DFT results

formula  symmetry  method  result
Ba4SrTe5  I4/mmm, no. 139  r²SCAN+rVV10  B/G 1.72; longitudinal wave velocity 3.41 km s⁻¹; transverse acoustic velocity 1.96 km s⁻¹; vm 2.17 km s⁻¹; Debye temperature θD 186 K; minimum lattice thermal conductivity κ_min 0.34 W m-1 K-1
Cs2LaNpS4  P-3m1  r²SCAN+rVV10  μ_0M_s 0.19 T
C9H19NO7  P1, no. 1  HSE06  calculated bandgap 6.56 eV
V3CrFe2  P4/mmm, no. 123  r2SCAN  V 3d projected DOS at the Fermi level (states/eV per V atom) 0.77; Cr 3d projected DOS at the Fermi level (states/eV per Cr atom) 0.23; Fe 3d projected DOS at the Fermi level (states/eV per Fe atom) 0.28
CaInGa2  P4/mmm  r2SCAN  reflectivity (450 nm) 81 %; reflectivity (550 nm) 82 %; reflectivity (633 nm) 83 %; reflectivity (650 nm) 83 %
Co3SnN  Fd-3m, no. 227  r2SCAN  occupation n_2p per N atom 4.2; centroid of the occupied N 2p PDOS (EF = 0) -7.02 eV
K2TlUSe4  P2/m, no. 10  r²SCAN+rVV10  zz component of the Tl electric-field-gradient tensor in its principal axis system -4.93 ×10²¹ V/m²; EFG asymmetry parameter η at the Tl site 0.73
Fe4Co8GaSi3  R-3m, no. 166  r2SCAN  occupation n_3d per Fe atom 6.6; centroid of the occupied Fe 3d PDOS (EF = 0) -3.80 eV; occupation n_3d per Co atom 7.9; centroid of the occupied Co 3d PDOS (EF = 0) -2.75 eV; occupation n_4s per Ga atom 1.3; centroid of the occupied Ga 4s PDOS (EF = 0) -8.17 eV
SrCu2AlSe4  I-42m, no. 121  r2SCAN  CIELAB lightness L* 51; CIE 1976 a* coordinate 7; colour coordinate b* -9; chroma C* 12
Rb6CdF8  Fm-3m  r2SCAN  r2SCAN band gap without spin-orbit coupling 5.26 eV
Sr2Ir2O7  Fd-3m, no. 227  r2SCAN  unscreened plasma energy of the conduction electrons 2.23 eV; lowest volume plasmon energy Ep 1.94 eV; width of the transparency window above the plasmon 0.13 eV; percentage of solar radiation absorbed by an opaque slab 53 %; light transmittance τv of a 10 nm layer 86 %; average interband dielectric loss factor ε″ over the 800–2500 nm band 18
Hf3Au  Pm-3n, no. 223  r2SCAN  zz component of the Hf electric-field-gradient tensor in its principal axis system 22.5 ×10²¹ V/m²; EFG asymmetry parameter η at the Hf site 0.00; magnitude of e²qQ/h at the Hf site 1832 MHz; maximum hafnium nuclear quadrupole resonance (NQR) frequency 393 MHz; zz component of the Au electric-field-gradient tensor in its principal axis system 0.00 ×10²¹ V/m²
AgCdF4  I4/mcm, no. 140  r²SCAN shifted to the HSE06 gap  lowest photon energy with direct absorption coefficient α_dir ≥ 1 μm⁻¹ 3.13 eV; calculated offset of the absorption onset above the band gap 0.01 eV; lowest photon energy with direct absorption coefficient α_dir ≥ 10 μm⁻¹ 3.14 eV; α at 589 nm (direct transitions only) 0.00 per μm; ideal solar conversion efficiency of a 0.5 micron thick PV cell without phonon-assisted absorption 1.4 %
1T-SiTe2  P-3m1, no. 164  r²SCAN+rVV10  absorption cross section per particle volume (C_abs/V) for a small sphere immersed in water, 400 to 700 nm 7.6 μm²/μm³; absorption cross section per particle volume (C_abs/V) for a small sphere immersed in water, 700 to 1350 nm 7.1 μm²/μm³
La2Rh4BiAs3  P-4m2  r2SCAN  absorptive part of the interband relative permittivity at 0.5 eV 50; absorptive part of the interband relative permittivity at 0.75 eV 36; absorptive part of the interband relative permittivity at 1 eV 32; absorptive part of the interband relative permittivity at 1.25 eV 32; absorptive part of the interband relative permittivity at 1.5 eV 22; absorptive part of the interband relative permittivity at 2 eV 15
Y2Cu3Si  Fmmm, no. 69  r2SCAN  calculated bandgap 0.00 eV
(C4H6O2N2)(C2H2O4)·2H2O  P-1, no. 2  r²SCAN+rVV10  elastic constant C11 81.0 GPa; elastic constant C12 17.3 GPa; elastic constant C13 12.6 GPa; elastic constant C22 29.1 GPa; elastic constant C23 15.9 GPa; elastic constant C33 22.2 GPa
TiV2Fe3  P4/mmm, no. 123  r2SCAN  volume 13.0 Å3/atom
C13H11NNiO6  P-1  r²SCAN+rVV10  zz component of the N electric-field-gradient tensor in its principal axis system -6.94 ×10²¹ V/m²; EFG asymmetry parameter η at the N site 0.22; magnitude of e²qQ/h at the N site 3.43 MHz; maximum nitrogen nuclear quadrupole resonance (NQR) frequency 2.76 MHz; zz component of the Ni electric-field-gradient tensor in its principal axis system 0.77 ×10²¹ V/m²; EFG asymmetry parameter η at the Ni site 0.73
CuH10As4O16  P-1, no. 2  HSE06  maximum magnitude of the atomic-sphere moment μ(Cu) 0.78 μB
Ba4Ta2WO12  R3m, no. 160  r2SCAN  B/G 1.87; longitudinal wave velocity 5.12 km s⁻¹; transverse acoustic velocity 2.86 km s⁻¹; vm 3.19 km s⁻¹; Debye temperature θD 391 K; minimum lattice thermal conductivity κ_min 1.0 W m-1 K-1
MoPt2Si3  Pmc21, no. 26  r2SCAN  average interband dielectric loss factor ε″ over the 800–2500 nm band 9.6
Rb2IF  P4/nmm, no. 129  r²SCAN+rVV10  average Bader volume of Rb 28.3 Å3; average Bader volume of I 61.5 Å3; average Bader volume of F 17.8 Å3
Ni6GaAl  P4/mmm, no. 123  r2SCAN  reflectivity (450 nm) 61 %; reflectivity (550 nm) 67 %; reflectivity (633 nm) 68 %; reflectivity (650 nm) 69 %
CeThN2Te  I4mm, no. 107  r²SCAN shifted to the HSE06 gap  calculated offset of the absorption onset above the band gap 0.10 eV; lowest photon energy with direct absorption coefficient α_dir ≥ 10 μm⁻¹ 1.95 eV; α at 589 nm (direct transitions only) 16 per μm; ideal solar conversion efficiency of a 0.5 micron thick PV cell without phonon-assisted absorption 27.1 %
Rb2PtP2  Cmcm, no. 63  r²SCAN+rVV10  electron mass parallel to the a-axis 0.53 mₑ; electron effective mass along c 1.5 mₑ; effective mass of electrons along the crystallographic b axis 1.9 mₑ
Rb2GdYTe4  P-3m1, no. 164  r²SCAN+rVV10  dNN(Y–Te) 3.10 Å; dNN(Gd–Te) 3.12 Å; dNN(Rb–Te) 3.62 Å
Ba6MgSi2  Immm, no. 71  r2SCAN  crystallographic density Dx 3.73 g/cm³
Y4AuSe3  Cmmm  r2SCAN  elastic constant C44 23.6 GPa; elastic constant C55 64.9 GPa; elastic constant C66 26.2 GPa
HfRh5Ge  P4/mmm  r2SCAN  Fermi-level density of states 0.72 per eV per atom
LaRhAl  Pnma, no. 62  r2SCAN  occupation n_5d per La atom 2.2; centroid of the occupied La 5d PDOS (EF = 0) -2.45 eV; occupation n_4f per La atom 0.2; centroid of the occupied La 4f PDOS (EF = 0) -1.81 eV; occupation n_4d per Rh atom 8.4; centroid of the occupied Rh 4d PDOS (EF = 0) -2.51 eV
Ti5Ru4Ag  P4/mmm, no. 123  r2SCAN  avg. Bader charge (Ti) 1.41 e; avg. Bader charge (Ru) -1.51 e; avg. Bader charge (Ag) -1.02 e